Calculated properties

Crystal	System	Theory	Remark	Result
β-Ga2O3 (001) twin boundary	-	HSE	not checked against measurements	grain boundary energy per unit area 0.627 J m⁻²
the (11-21) twin boundary in WC-type MoP	-	r²SCAN	not checked against measurements	grain boundary energy per unit area 1.093 J m⁻²; excess volume per unit area 0.07 Å
the Σ49 (9-14)[11-2] symmetric tilt grain boundary in fcc Rh	-	r²SCAN	this method missed its lab check	grain boundary energy per unit area 1.634 J m⁻²; excess volume per unit area 0.36 Å
the Σ3 (33-2)/(-1 -1 14)[1-10] asymmetric tilt grain boundary in bcc Mo	-	RPBE	the same calculation in r2SCAN missed its lab check	grain boundary energy per unit area 1.137 J m⁻²
Σ99 (557)[1-10] symmetric tilt grain boundary in diamond-cubic Si	-	GGA-PBEsol	not checked against measurements; a lower structure may exist; may depend on the cell's size	grain boundary energy per unit area 0.409 J m⁻²
asymmetric 33.6° grain boundary (-2 -13 5)/(-3 -3 2) (Σ33) in fcc Cu	-	RPBE	not checked against measurements	grain boundary energy per unit area 0.88 J m⁻²
(311) TB in C11b MoSi2	-	r²SCAN	not checked against measurements	grain boundary energy per unit area 2.256 J m⁻²; excess volume per unit area 0.27 Å
Σ17 (223)/[1-10] symmetrical tilt boundary in FCC Ag	-	RPBE	the same calculation in r2SCAN missed its lab check; a lower structure may exist	grain boundary energy per unit area 0.312 J m⁻²
the Σ29 (520)[001] symmetric tilt grain boundary in bcc W	-	r²SCAN	this method missed its lab check	grain boundary energy per unit area 2.83 J m⁻²; excess volume per unit area 0.35 Å
the Σ3 (774)/(558)[1-10] asymmetric tilt grain boundary in bcc Ta	-	RPBE	the same calculation in r2SCAN missed its lab check; may depend on the cell's size	grain boundary energy per unit area 1.221 J m⁻²
Σ33 (714)[11-2] symmetric tilt grain boundary in rock-salt TiN	-	GGA-PBEsol	not checked against measurements	grain boundary energy per unit area 2.536 J m⁻²
Σ15 (5-12)[11-2] symmetric tilt grain boundary in fluorite NiSi2	-	GGA-PBEsol	not checked against measurements	grain boundary energy per unit area 0.989 J m⁻²
the Σ13 (111) twist grain boundary in fcc Ir	-	RPBE	the same calculation in r2SCAN missed its lab check	grain boundary energy per unit area 0.828 J m⁻²
asymmetric 43.2° grain boundary (5 -8 4)/(-10 -2 1) (Σ35) in fluorite PtAl2	-	GGA-PBEsol	not checked against measurements; may depend on the cell's size	grain boundary energy per unit area 0.79 J m⁻²
Σ27 (115)[1-10] symmetric tilt grain boundary in diamond-cubic Ge	-	r²SCAN	not checked against measurements	grain boundary energy per unit area 0.435 J m⁻²; excess volume per unit area 0.56 Å
(-1 0 -5)/(1 0 2) asymmetric boundary (θ = 22°) in the C54 phase of TiSi2	axis convention a < b < c	r²SCAN	not checked against measurements	grain boundary energy per unit area 1.47 J m⁻²
Σ83 (735)[11-2] symmetric tilt grain boundary in rock-salt HfN	-	RPBE	not checked against measurements	grain boundary energy per unit area 1.755 J m⁻²
Σ25 [001](430) symmetrical tilt grain boundary in face-centered cubic gold	-	RPBE	the same calculation in r2SCAN missed its lab check; may depend on the cell's size	grain boundary energy per unit area 0.244 J m⁻²
Σ39 (752)[-111] symmetric tilt grain boundary in CsCl-type RhAl	-	GGA-PBEsol	not checked against measurements	grain boundary energy per unit area 1.522 J m⁻²
Σ13 (510)[001] symmetric tilt grain boundary in diamond-cubic C	-	HSE	not checked against measurements; a lower structure may exist	grain boundary energy per unit area 4.209 J m⁻²
C11b WSi2 (301)[010] symmetric tilt grain boundary	-	RPBE	not checked against measurements	grain boundary energy per unit area 1.653 J m⁻²
Σ21 (541)[-111] symmetric tilt grain boundary in CsCl-type RuAl	-	GGA-PBEsol	not checked against measurements	grain boundary energy per unit area 1.617 J m⁻²
the Σ17 (334)[1-10] symmetric tilt grain boundary in bcc Nb	-	GGA-PBEsol	the same calculation in r2SCAN missed its lab check	grain boundary energy per unit area 1.196 J m⁻²
Σ75 (7-51)[11-2] symmetric tilt grain boundary in fcc Al	-	GGA-PBEsol	the same calculation in r2SCAN missed its lab check	grain boundary energy per unit area 0.456 J m⁻²